compound & system & functional & remark & result \\
\hline
isolated neutral Cl–Sr atom pair & collision: head-on, energy: CM frame, electronic state: lowest found & scalar-relativistic CCSD(T) & not checked against measurements & turning-point distance for a collision energy of 1000 eV 0.537 angstrom; turning-point distance for a collision energy of 3000 eV 0.3624 angstrom \\
an isolated pair of neutral Ga and Rh atoms & lowest electronic state found, head-on collision, by centre-of-mass energy & scalar-relativistic Hartree-Fock & not checked against measurements & turning-point distance for a collision energy of 3 eV 1.826 angstrom; turning-point distance for a collision energy of 10 eV 1.595 angstrom; turning-point distance for a collision energy of 30 eV 1.361 angstrom; turning-point distance for a collision energy of 100 eV 1.095 angstrom; turning-point distance for a collision energy of 300 eV 0.850 angstrom; turning-point distance for a collision energy of 1000 eV 0.618 angstrom \\